Computed values

| compound | case | method | theoretical band gap [eV] |
|---|---|---|---|
| ε-TeI4 | after r2SCAN+rVV10 structural relaxation | HSE06 hybrid DFT | 2.23 |